crystal; system; functional; remark; QCC C_Q for Zn-67 [MHz]
reduced-density amorphous InGaZnO4 (ρ = 5.53 g cm⁻³); "Zn atom (bonded to 5 O; 3.16 Å from the defect) at an O vacancy (charge 0; the missing O was bonded to 2 In and 1 Ga; nearest metals In at 1.5 Å, Ga at 1.7 Å, In at 2.5 Å, Zn at 3.2 Å and In at 3.5 Å)"; HSE06 on r2SCAN geometries; "such values missed their lab check; a learned potential made the glass; the sign means little, as η is near 1"; 19.0